{"formula": "Fe₂Se₃", "sg": "Cc, monoclinic", "xc": "HSE", "calculated minimum direct band gap [eV]": 1.70}